HfN (hafnium nitride) [P6$_3$/mmc]
functional: PBE
calculated density: 13.68 g/cm³
avg. NN distance r$_{NN}$: 2.271 angstrom
lattice parameter a: 3.150 angstrom
c-axis lattice parameter: 5.437 angstrom
average of the 6 shortest interatomic distances from the Hf site: 2.271 angstrom
measured: HfN (cubic, Fm-3m): density = 13.9 g/cm³

CaMg3O8 [R-3]
functional: PBE
mean atomic volume: 10.8 Å³/atom

tetragonal chalcocite (Cu$_2$S), +1% uniaxial strain along [110]
functional: r2SCAN+D3(BJ)-ATM
m$_e$*: 0.29 mₑ

ordered Ga$_{0.25}$Al$_{0.75}$N [Cm], -0.75% biaxial strain in the (001) plane
functional: PBEsol
d$_{max}$ from N to its first coordination shell: 1.946 angstrom
strain component in the direction normal to (001): 0.533 %

CoNi$_3$Ge$_2$Si$_2$ [P4mm]
functional: SCAN
remark: doubtful: it includes the strain energy of another functional's geometry
ΔH$_f$: -0.30 eV atom⁻¹

Cs2Rb2NCl [Pm]
functional: r2SCAN+rVV10
electronic DOS in a window of about ±0.4 eV centered on the Fermi energy: 0.225 states/eV per atom

CoCrSi$_2$ (cobalt chromium silicide) [P2$_1$], +4.5% shear strain between [001] and [010]
functional: PBE
avg. NN distance r$_{NN}$: 2.307 angstrom
minimum first-shell distance around Co: 2.249 angstrom
d$_{max}$ from Co to its first coordination shell: 2.927 angstrom

GeBiSbS4 [I-4m2]
functional: PBE
ΔH$_f$: -0.18 eV atom⁻¹